First-principles data

According to DFT (PBE), the (0 0 1) surface of Ru$_{2}$Al$_{3}$ in I4/mmm (d$_{slab}$ = 14.3 Å) (remark: doubtful) has a DOS within ~0.2 eV of E$_{F}$ of 0.210 states/eV per atom. According to PBE+D3(BJ), TaTe2 in R-3m has a DOS within ~0.2 eV of E$_{F}$ of 0.639 states/eV per atom and a ⟨v$_{F}$⟩ of 5.024 10⁵ m/s. According to PBE+D3(BJ), Hf$_{2}$TiSe$_{6}$ in C2/m (remark: doubtful) has a DOS within ~0.2 eV of E$_{F}$ of 0.155 states/eV per atom. At the AM05 level, a (111) film of Ni$_{3}$Fe (roughly 8 angstroms thick) shows a DOS within ~0.2 eV of E$_{F}$ of 0.844 states/eV per atom and a maximum spin magnetic moment on a single atom of 2.944 Bohr magnetons. According to PBE+D3(BJ), a sheet of ordered Zr$_{0.5}$Ti$_{0.5}$Se$_{2}$ in P2/m (2-layer slab) (remark: doubtful) has a DOS within ~0.2 eV of E$_{F}$ of 0.169 states/eV per atom. At the rev-vdW-DF2 level, ZrSi2-type hafnium disilicide shows a DOS within ~0.2 eV of E$_{F}$ of 0.243 states/eV per atom. At the DFT-LDA level, the (11-20) surface of TaPbSe2 in P-6m2 (10.2 Å film) (remark: doubtful) shows a DOS within ~0.2 eV of E$_{F}$ of 0.352 states/eV per atom. According to r²SCAN+D3(BJ), a sheet of NbSnS3Se in Cm (1 layer) has a DOS within ~0.2 eV of E$_{F}$ of 0.176 states/eV per atom.